Within r2SCAN+rVV10, SiMe2Cl2 adsorbed on Si(100)-(2×1), with one H on each dimer atom (coverage 0.85 per nm², intact) is found to have a shortest nonbonded Cl···H distance between adsorbate Cl and surface H of 2.98 angstrom.

the gas-phase dissociation AlH3(py)⁺ → AlH3 + pyridine⁺ (py: pyridine) was studied in ωB97M-V//ωB97X-D3(BJ) (remark: not checked against measurements), where its dissociation energy D_0 equals 2.02 eV.

Within r2SCAN+rVV10//rev-vdW-DF2, Al(CH3CH(CH2)CH3)(iPr-amd) adsorbed on Al/Ni-terminated NiAl(110) (iPr-amd: N,N'-diisopropylacetamidinate) (remark: the same calculation in rev-vdW-DF2 missed its lab check) is found to have a reaction energy to form it from solid aluminum and gaseous CH4, NH3 and H2 of 7.48 eV.

the gas-phase dissociative electron attachment e⁻ + HfCl3(NMe2) → HfCl2(NMe2)⁻ + Cl was studied in CCSD(T)//ωB97X-D3(BJ) (remark: not checked against measurements), where its Eth (thermochemical, 0 K) equals 4.30 eV.